## OH-terminated amorphous SiO2 (4.1 OH nm⁻²), band of the Si-O stretch of O bonded to Hf and Si (mixed with the Si-O stretch of OH bonded to Si; antisymmetric Hf-O stretch of O bonded to Hf and Si; the lower in wavenumber of 2 such; one mode per cell) at the reacting site after the step O-H* + O-HfCl3* → (O)2HfCl2* + HCl (earlier: HfCl4 binds at O-H and loses Cl as HCl), cell area 1.5 nm²
PBEsol results
remark: not checked against measurements; one small patch, and a learned potential made the glass; the product may have lower forms
IIR per cell (E ⊥ surface): 3.8 km/mol

## Si(100)-(2×1)-H phase with all dimers doubly occupied as H–Si–Si–H, band of the antisymmetric stretch of H bonded to two B (the higher in wavenumber of 2 such; one mode per cell) at the reacting site after the step Si-H* + B2H6 → Si-B2H5* + H2, cell area 1.2 nm²
r2SCAN+rVV10 results
remark: not checked against measurements; the product may have lower forms
IIR per cell (E ⊥ surface): 0.1 km/mol